{"formula": "Zr5Cu2Al (100) surface", "sg": "I4/mmm, tetragonal", "case": "8.6 Å slab", "xc": "HSE06", "calculated bandgap [eV]": 0.0}